Simulation summary

compound	symmetry	functional	Re(ε) at 633 nm	ε2 at 633 nm
Sr2Au3GaAl4	P-4m2	r2SCAN meta-GGA	-13	16